We ran RPBE on Zn in fcc Ir (at the Σ5 (001) twist GB) (1.35 solutes per nm² of boundary) (remark: the same calculation in r2SCAN missed its lab check) and found that its segregation energy at the most favorable segregation site, referenced to the lowest-energy bulk Ir site (negative means segregation is favorable) is -0.37 eV.